| compound | space group | system | method | remark | result |
|---|---|---|---|---|---|
| Sr₂CuO₃ | Immm | (0 0 1) surface plane, 19.1 Å film | PBEsol | doubtful: it includes the strain energy of another functional's geometry | surface energy σ 0.70 J/m² |
| Ga4AsSb3 | Cm | (010) surface, 8.5 Å film | HSE06+D3(BJ) | - | E_vac − E_CBM 3.72 eV |